PET-OMat-S (machine-learned potential) predicts that Sc5AlN6 [C2/m] has an atomic volume of 11.1 Å3/atom.